| Formula | Space group | Functional | Result |
|---|---|---|---|
| Li$_{7}$Rh$_{7}$B$_{4}$ | Cmmm | PBEsol | volume per atom 12 Å3/atom |
| rock-salt SrS | Fm-3m | DD-RSH-CAM with spin-orbit coupling | offset of the lowest direct gap above the band gap calculated with DD-RSH-CAM 0.53 eV |